[DFT-PBE] InSe, sheet: valence band maximum below the vacuum level = 5.94 eV
[DFT-PBEsol] ordered W0.5Mo0.5 in R3, (10-10) biaxial strain, ε∥ = -3.6%, ε⊥ = 0: electronic DOS in a window of about ±0.2 eV centered on the Fermi energy = 0.537 states/eV per atom, strain energy Es = 95.99 meV/atom, mean in-plane normal stress in the tension-positive convention = -28.87 GPa
[DFT (LDA)] In3PAs2 in P3m1 (remark: doubtful): G_Hill = 27.88 GPa, VRH Young's modulus = 72.89 GPa, C11 = 105.2 GPa, C12 = 46.62 GPa, C13 = 36.62 GPa, C33 = 116.5 GPa
[DFT-PBE] La3NbO7 in Cmcm, biaxial ε∥ = +3%, (001) plane: strain energy Es = 18.12 meV/atom, mean in-plane normal stress in the tension-positive convention = 6.231 GPa
[DFT-PBEsol] MoRu in P-6m2, +2% strain along [11-20], no Poisson relaxation: calculated band-gap energy = 0.00 eV; vs expt.: unstrained Mo0.5Ru0.5 (alloy): band gap = 0 eV (a metal, no gap)
[DFT-PBEsol] RbAlBr4 in P2_1/c: volume = 30.6 Å³/atom
[DFT (r2SCAN)] InCr2SbO6 in R3: maximum spin magnetic moment on a single atom = 2.910 μ_B
[GW (G0W0@PBE)] cubic CdSe in F-43m: calculated direct gap Eg,dir = 1.421 eV; vs expt.: band gap = 1.7 eV (sphalerite, 300 K, direct)